Simulation summary

Compound, Space group, Case, Method, Remark, Result
ScIn4, "P21/m, no. 11", same cell size and shape as YIn4, HSE06, -, calculated E_gap 0.00 eV
Mg4CuGa, "I422, no. 97", at 6 GPa, PBEsol, -, mean atomic volume 17.2 Å^3/atom
TiAg, P4/mmm, -, PET-OMAD-S (machine-learned potential), -, compression modulus 120 GPa
NaTaF6, "Fm-3m, no. 225", biaxially strained by +3% in the (111) plane, HSE06+BSE, -, binding energy of the first direct exciton 4.641 eV; lowest dipole-allowed exciton energy 5.249 eV; refractive index at 589 nm including excitonic effects 1.442
Ga6NP5, "P3m1, no. 156", -, PET-OMat-S (machine-learned potential), -, mean atomic volume 19.3 Å^3/atom
C4H5NO4S, "P-1, no. 2", -, r²SCAN+D3(BJ), -, calculated direct band gap 3.861 eV
RbBrCl2, "R-3m, no. 166", biaxially strained by +2% in the (0001) plane, r2SCAN, -, electron effective mass 1.14 mₑ
K3SbO4, P-43n, -1.5% biaxial strain in the (001) plane, HSE06, -, mass density 3.072 g/cc; average nearest-neighbor distance 2.175 Å; shortest bond length from K to its first coordination sphere 2.655 Å; longest center-to-vertex distance in the K coordination polyhedron 2.706 Å; relative change in the (001) interplanar spacing 0.806 %
Ni3Fe2VO8, R-3m, -, PBE+U, -, heat of formation -1.69 eV/atom
Cu2CdSiSe2Te2, "C2, no. 5", -, r2SCAN, -, calculated E_gap 0.70 eV
Zn3Sb2, "R-3c, no. 167", -, HSE06, doubtful: it includes the strain energy of another functional's geometry, energy relative to the C2/m phase 76.64 meV atom⁻¹
CaMn2Bi2, "P-3m1, no. 164", -, r2SCAN, not the ground state, mean atomic volume 29.1 Å^3/atom